Simulation summary

We ran HSE06-D3(BJ)//r²SCAN+rVV10 on the reaction Sr(Me2amd)* + F* → Sr vacancy + SrF(Me2amd)(g) (Me2amd = N,N'-dimethylacetamidinate) at a top Sr atom (originally bonded to 7 F) on SrF2(111) (1.29 nm² cell) (remark: not checked against measurements) and found that its desorption energy of the etch product is 5.77 eV.
When the reaction Zn(SCH3)2* → Zn vacancy + Zn(SCH3)2(g) at a top Zn atom (originally bonded to 4 F and 1 O) on fluorinated wurtzite ZnO(10-10), with 11.9 F per nm² (1.34 nm² cell) is calculated with ωB97M-V//r²SCAN+rVV10 (remark: not checked against measurements; the surface is metastable, as it has a lower form), the desorption energy of the etch product is 3.11 eV.
When the reaction Zr(acac)2* + 2 F* → ZrF2(acac)2(g) at the added Zr atom (originally bonded to 6 F) on β-ZrF4(100) slab with one ZrF4 unit added (1.54 nm² cell) is calculated with HSE06-D3(BJ)//r²SCAN+rVV10 (remark: not checked against measurements), the desorption energy of the etch product is 2.72 eV.
When the reaction La(OCH3)3* → La vacancy + La(OCH3)3(g) at a top La atom (originally bonded to 9 F) on LaF3(0001) (1.33 nm² cell) is calculated with rev-vdW-DF2//r²SCAN+rVV10 (remark: not checked against measurements), the desorption energy of the etch product is 5.63 eV.
When the reaction Al(PMe3)2* + 3 F* → Al vacancy + AlF3(PMe3)2(g) at a top Al atom (originally bonded to 5 F) on amorphous AlF3 (1.39 nm² cell) is calculated with rev-vdW-DF2//r²SCAN+rVV10 (remark: not checked against measurements; a state may be metastable; one site of one small amorphous model), the desorption energy of the etch product is 3.65 eV.
We ran r²SCAN+rVV10 on the reaction InH* + 2 F* → In vacancy + InHF2(g) at a top In atom (originally bonded to 6 F) on InF3(01-12) (1.17 nm² cell) (remark: not checked against measurements; a state may be metastable) and found that its desorption energy of the etch product is 3.82 eV.
We ran rev-vdW-DF2//r²SCAN+rVV10 on the reaction Hf* + 4 F* → HfF4(g) at the added Hf atom (originally bonded to 6 F) on HfF4(100) with a single extra HfF4 formula unit (1.52 nm² cell) (remark: not checked against measurements) and found that its desorption energy of the etch product is 1.39 eV.
We ran RPBE//r²SCAN+rVV10 on the reaction Hf(tfac)* + 3 Cl* → Hf vacancy + HfCl3(tfac)(g) (tfac = trifluoroacetylacetonate) at a top Hf atom (originally bonded to 4 O and 3 Cl) on chlorinated monoclinic HfO2(-111) surface at a Cl coverage of 9.2 nm⁻² (1.31 nm² cell) (remark: not checked against measurements; includes the strain of a crowded layer; may include a rearrangement of the surface) and found that its desorption energy of the etch product is -0.55 eV.
We ran r²SCAN+rVV10 on the reaction Zr(OCH3)* + 3 F* → Zr vacancy + ZrF3(OCH3)(g) at a top Zr atom (originally bonded to 6 F) on β-ZrF4(-111) (1.80 nm² cell) (remark: not checked against measurements) and found that its desorption energy of the etch product is 3.03 eV.
When the reaction GaI* + 2 F* → Ga vacancy + GaF2I(g) at a top Ga atom (originally bonded to 3 F and 2 O) on fluorinated β-phase Ga2O3(010) with 11.6 F per square nanometre (1.37 nm² cell) is calculated with ωB97M-V//r²SCAN+rVV10 (remark: not checked against measurements; the surface is metastable, as it has a lower form), the desorption energy of the etch product is 4.98 eV.
We ran HSE06-D3(BJ)//r²SCAN+rVV10 on the reaction Ti(CH3COO)4* + 4 H* (on O) → Ti vacancy holding 4 H + Ti(CH3COO)4(g) at a top Ti atom (originally bonded to 5 O) on bare rutile TiO2(110) (1.15 nm² cell) (remark: not checked against measurements; a state may be metastable; crowded by its periodic images; sensitive to the slab's thickness) and found that its desorption energy of the etch product is 3.53 eV.
When the reaction ZrCl2* + 2 F* → Zr vacancy + ZrF2Cl2(g) at a top Zr atom (originally bonded to already come out onto the surface, 6.4 Å from its site, and has 6 F) on fluorinated m-ZrO2(-111) with 18.0 F/nm² (in a rebuilt form of the surface, 1.33 nm² cell) is calculated with rev-vdW-DF2//r²SCAN+rVV10 (remark: not checked against measurements; the surface has many rebuilt forms, and lower ones may exist; the surface is metastable, as it has a lower form), the desorption energy of the etch product is 1.94 eV.